clean rutile TiO2(110) surface, recoil ejection of O from the surface, 50° off-normal (outward) kick at a random open azimuth on the outermost O atom, 2-fold O-Ti bonded to the surface, 1.15 nm² surface cell at 0 K by r2SCAN molecular dynamics (remark: not checked against measurements; from the kinematics of one elastic head-on hit from behind, so not a sputtering threshold) => lowest helium-ion bombardment energy capable of producing the threshold recoil 16.9 eV, lowest neon-ion bombardment energy capable of producing the threshold recoil 11.0 eV, lowest argon-ion bombardment energy capable of producing the threshold recoil 13.2 eV, lowest krypton-ion bombardment energy capable of producing the threshold recoil 20.1 eV, lowest xenon-ion bombardment energy capable of producing the threshold recoil 27.9 eV, minimum electron kinetic energy needed to reach the recoil threshold 73.5 keV
rearranged form of fluorinated β-Ga2O3(010), with terminal F and bridging F, recoil ejection of F from the surface, outermost F atom held by 1 F-Ga bond to the surface, recoil direction 25° from the outward normal with random open azimuth, 1.37 nm² cell, 0 K by r2SCAN molecular dynamics (remark: not checked against measurements; from the kinematics of one elastic head-on hit from behind, so not a sputtering threshold) => lowest helium-ion bombardment energy capable of producing the threshold recoil 10.3 eV, lowest neon-ion bombardment energy capable of producing the threshold recoil 5.92 eV, lowest argon-ion bombardment energy capable of producing the threshold recoil 6.77 eV, lowest krypton-ion bombardment energy capable of producing the threshold recoil 9.81 eV, lowest xenon-ion bombardment energy capable of producing the threshold recoil 13.4 eV, minimum electron kinetic energy needed to reach the recoil threshold 48.9 keV
clean Al(110) + 1.1 Cl/nm², recoil ejection of Cl from the surface, outermost Cl coordinated to 1 Al of the surface, kicked straight out along the normal, lateral cell area 0.90 nm², 0 K by r2SCAN molecular dynamics (remark: this method missed its lab check on differences between elements' cohesive energies; the fragment may still share charge with the slab where its flight was stopped; from the kinematics of one elastic head-on hit from behind, so not a sputtering threshold) => lowest helium-ion bombardment energy capable of producing the threshold recoil 13.3 eV, lowest neon-ion bombardment energy capable of producing the threshold recoil 5.24 eV, lowest argon-ion bombardment energy capable of producing the threshold recoil 4.86 eV, lowest krypton-ion bombardment energy capable of producing the threshold recoil 5.80 eV, lowest xenon-ion bombardment energy capable of producing the threshold recoil 7.23 eV, minimum electron kinetic energy needed to reach the recoil threshold 73.0 keV
hydroxylated monoclinic HfO2(001), with 7.6 bridging OH per nm², then modified (OH replaced by Cl: 0.9 per nm²), recoil ejection of Cl from the surface, outward normal impulse on an outermost chlorine atom bound to the surface via 2 hafnium neighbors, 1.06 nm² simulation cell at 0 K by r2SCAN molecular dynamics (remark: not checked against measurements; it probably comes clear as an ion, and the cost of making it neutral is counted; from the kinematics of one elastic head-on hit from behind, so not a sputtering threshold) => lowest helium-ion bombardment energy capable of producing the threshold recoil 17.7 eV, lowest neon-ion bombardment energy capable of producing the threshold recoil 6.99 eV, lowest argon-ion bombardment energy capable of producing the threshold recoil 6.49 eV, lowest krypton-ion bombardment energy capable of producing the threshold recoil 7.73 eV, lowest xenon-ion bombardment energy capable of producing the threshold recoil 9.65 eV, minimum electron kinetic energy needed to reach the recoil threshold 95.5 keV